A Zn atom (neighbours O at 1.87, 1.99, 1.99 and 2.07 Å; nearest metal Ga at 2.93 Å; 2.57 Å from the defect) at interstitial H (charge 0; as H on metal; nearest metals Zn at 2.0 Å, Ga at 2.5 Å, Zn at 2.6 Å, Ga at 2.8 Å and Ga at 3.2 Å) in amorphous InGaZnO4 was studied in r2SCAN (remark: a learned potential made the glass; the structure isn't a minimum in HSE06; the isotropic part lacks core polarization; this form is never the stable one in HSE06), where its ⁶⁷Zn isotropic hyperfine parameter A_iso equals -10.8 MHz, its smallest-magnitude principal component of the zinc-67 hyperfine interaction equals -10.4 MHz, its intermediate-magnitude ⁶⁷Zn A-tensor principal component equals -10.7 MHz and its principal ⁶⁷Zn HFCC (largest in magnitude) equals -11.3 MHz.
the gas-phase ion-pair formation e⁻ + SiMe2Et → SiMe2⁻ + C2H5⁺ + e⁻ was studied in CCSD(T)//ωB97X-D3(BJ) (remark: not checked against measurements), where its thermodynamic threshold (T = 0 K) equals 10.13 eV.
a parallel bilayer of BN midway between Ab Bc and Ab Ca stacking (at +1% biaxial strain, sites lettered from the bottom, anions in capitals) was studied in LDA (remark: not checked against measurements), where its energy relative to Ab Bc stacking equals 4.88 meV per unit cell and its van der Waals gap (distance between facing atomic planes) equals 3.272 Å.
Within scalar-relativistic r2SCAN, a two-atom system of uncharged Y and Te in free space (lowest electronic state found, spin-unrestricted) (remark: spin-contaminated, so the true ground state's may differ) is found to have a net number of unpaired electrons at 1.5 Å of 1.
SiI4/Si(100)-(2×1)-H (one H bonded to each dimer atom) (coverage 0.85 per nm², intact) was studied in r2SCAN+rVV10, where its surface deformation energy equals 0.00 eV, its ΔE_def of the adsorbate equals 0.00 eV, its interaction energy (E_int) of the distorted fragments, adsorbate and surface equals -0.45 eV, its E_ads,nl (nonlocal dispersion part of the adsorption energy) equals -0.37 eV, its change in zero-point energy upon adsorption equals 0.01 eV and its maximum harmonic frequency of the adsorbate equals 405 cm⁻¹.
Within r2SCAN-D4//ωB97X-D3(BJ), gaseous SF4 (name: sulfur tetrafluoride) (remark: this method's mean absolute error is over its lab check's limit) is found to have an adiabatic electron affinity of 1.83 eV.
An O atom (bonded to 1 In, 1 Ga and 1 Zn; 2.77 Å from the defect) at an O vacancy holding two H (charge 0; as two H on metals; the missing O was bonded to 1 In, 1 Ga and 1 Zn; nearest metals Zn at 1.5 Å, Ga at 2.0 Å, In at 2.2 Å, Ga at 2.8 Å and Zn at 3.7 Å) in a-InGaZnO (In:Ga:Zn = 2:1:1) was studied in r2SCAN (remark: not checked against measurements; a learned potential made the glass; with the core hole its sign may differ), where its O 1s BE shift (initial state only) vs. mean O BE of the defect-free film equals -0.28 eV and its ΔEB(O 1s, initial state) with respect to the same site in the defect-free cell equals 0.25 eV.
The (Vac(As)–H(i)) defect complex in zinc-blende GaAs [F-43m, #216] (charge +1, spin 1/2, about Cs symmetry, nucleus: As with 4 Ga at 2.45 Å, 6.22 Å from the atom with the most spin) was studied in HSE06 (remark: this charge is never the stable one; the isotropic part lacks core polarization; in a test radical the isotropic part was over 25% off the all-electron value), where its ⁷⁵As isotropic hyperfine coupling constant a_iso equals 53.5 MHz and its ⁷⁵As anisotropic hyperfine constant b (A∥ = a + 2b) equals 5.40 MHz.
Within r2SCAN+rVV10, a parallel bilayer of WS2 with its upper layer shifted 5/12 of the cell's long diagonal from AbA AbA stacking (under a vertical pressure of 0.5 GPa, sites lettered from the bottom, anions in capitals, AbA BcB is at 1/3) (remark: not checked against measurements) is found to have a generalised stacking-fault enthalpy measured from the AbA BcB registry of 9.42 meV per unit cell, a van der Waals gap (distance between facing atomic planes) of 3.130 Å and a Δφ (electrostatic potential in vacuum, above minus below) of -39.3 mV.
Within harmonic transition-state theory on RPBE//rev-vdW-DF2, the formation of Al(N(CH3)2)* and Cl* from Al(N(CH3)2)Cl* on the Al3Sc(111) surface terminated by aluminum and scandium is found to have a log10(k1/s⁻¹), forward step, T = 200 °C of 11.2, a log10(k1/s⁻¹), forward step, T = 300 °C of 11.7, a log10(k1/s⁻¹), forward step, T = 400 °C of 12.0 and a 300 °C reverse rate constant per site at unit coverages, log10(k/s⁻¹) of 10.9.
Within HSE06 ΔSCF on r2SCAN geometries, Mg(Ti) in tetragonal SrTiO3 [I4/mcm, #140] (charge -2, atom: O with 1 Ti at 1.84 Å, 1 Mg at 2.03 Å and 4 Sr at 2.60 to 2.87 Å, 2.0 Å from the defect) (remark: such values missed their lab check) is found to have an O 1s binding energy shift with respect to the corresponding site in the pristine bulk of -0.24 eV and an O 1s core-level shift with respect to the site-averaged pristine bulk value of -0.24 eV.
Within ωB97M-V//ωB97X-D3(BJ), the gas-phase protolysis Ni(CH2CHCH2)Cp + HI → NiCpI + CH3CHCH2 (remark: this method missed its lab check on transition metals' reaction enthalpies) is found to have a 298 K reaction enthalpy of -94.1 kJ mol⁻¹, a Gibbs free energy change for the reaction at 100 °C and 1 bar of -110.3 kJ mol⁻¹, a Gibbs free energy change for the reaction at 200 °C and 1 bar of -114.1 kJ mol⁻¹, a Gibbs free energy change for the reaction at 300 °C and 1 bar of -117.6 kJ mol⁻¹ and a Gibbs free energy change for the reaction at 400 °C and 1 bar of -120.9 kJ mol⁻¹.
an isolated pair of neutral Rb and Sr atoms (lowest electronic state found, relative to the separate atoms) was studied in scalar-relativistic PBE0 (remark: not checked against measurements), where its pair potential V(r) at r = 1.3 Å equals 71.26 eV, its pair potential V(r) at r = 1.4 Å equals 50.89 eV, its pair potential V(r) at r = 1.5 Å equals 36.81 eV, its pair potential V(r) at r = 1.6 Å equals 26.90 eV, its pair potential V(r) at r = 1.8 Å equals 14.77 eV and its pair potential V(r) at r = 2 Å equals 8.458 eV.
The etch step *RuOF + *F → RuOF2(g) (the Ru is an adatom, and takes F from the terrace) on Ru(0001) + 1.0 F nm⁻² (terrace) (1.01 nm² cell) was studied in transition-state theory on RPBE//r2SCAN+rVV10 (remark: not checked against measurements; its electronic state is in doubt; the products lie above the transition state), where its log10 k for crossing the barrier at 25 °C (k in s⁻¹) equals 4.3, its log10 k for crossing the barrier at 250 °C (k in s⁻¹) equals 7.8 and its log10 k for crossing the barrier at 600 °C (k in s⁻¹) equals 9.7.
Within scalar-relativistic r2SCAN, a two-atom system of uncharged Li and C in free space (lowest electronic state found, positive if the C end is positive) is found to have a dipole moment at a separation of 1.2 Å of -4.49 D, a dipole moment at a separation of 1.3 Å of -4.61 D, a dipole moment at a separation of 1.4 Å of -4.80 D and a dipole moment at a separation of 1.5 Å of -5.04 D.
Within harmonic transition-state theory on rev-vdW-DF2, the reaction Zn(C2H5)(hfac)* → Zn(hfac)* + C2H5* on Ir(111) (hfac: hexafluoroacetylacetonate) (remark: this method missed its lab check on barriers) is found to have a log10(k1/s⁻¹), forward step, T = 200 °C of 11.2, a log10(k1/s⁻¹), forward step, T = 300 °C of 11.4, a log10(k1/s⁻¹), forward step, T = 400 °C of 11.6, a 300 °C reverse rate constant per site at unit coverages, log10(k/s⁻¹) of 8.4 and a reactive sticking coefficient at 300 °C (log10) of 0.0.